Calculated properties

When MnNbAs$_2$ (space group P-3m1, trigonal) is calculated with PW91, the net spin moment is 0.52 μB per atom.
When a (100)-oriented Sc$_5$InN$_6$ surface (space group C2/m, monoclinic) (9.5 Å film) is calculated with GGA-PBEsol, the electron affinity is 3.03 eV.
We ran LDA on the (110) surface of Ra (space group Im-3m) (17.9 Å film) and found that its electronic density of states near the Fermi level (within about 0.2 eV) is 1.058 states/eV per atom.
When a (100)-oriented CrFeAs surface (space group P4/nmm, tetragonal) (3.6 Å film) is calculated with GGA-PBEsol, the net spin moment is 0.95 μB per atom.
We ran revPBE+D3(BJ) on a sheet of 6R-PbI2 (space group R-3m) (1 layer) and found that its electron affinity is 3.52 eV.
When Be$_2$IBr$_3$ (space group Cm, monoclinic) is calculated with r2SCAN+D3(BJ), the average high-frequency dielectric constant is 3.089 and the static refractive index n(0) averaged over directions is 1.757.
We ran GGA-PBEsol on a neutral W vacancy (site 2 of 2) in a sheet of NbW2S3Se3 (27-atom cell, from the pure elements) and found that its E$_{form}$ is 5.31 eV.
When the (110) face of orthorhombic tridymite (silica) (space group C222$_1$, orthorhombic) (4.3 Å film) is calculated with GGA-PBEsol, the surface formation energy is 0.55 J/m². In experiments on SiO2 (phase not stated), the mean surface energy is 0.307 J/m² (silica).
We ran MACE-MPA-0+D3(BJ) (machine-learned potential) on a sheet of 3R-MoSe2 (space group R3m) (3 layers) and found that its cleavage energy is 0.52 J/m².
We ran GGA-PBEsol on a (010)-oriented Cu$_3$AlIn$_2$O$_6$ surface (space group C2/m, monoclinic) (14.2 Å film) and found that its ionization energy is 4.16 eV.
We ran rev-vdW-DF2 on a (010)-oriented TiGeSi surface (space group Fdd2, orthorhombic) (4.3 Å film) and found that its vacuum work function is 4.38 eV.
When Cs$_5$Sr$_2$Sb$_3$ (space group I4/mmm, tetragonal) is calculated with SevenNet-l3i5 (machine-learned potential), the bulk elastic modulus is 12 GPa.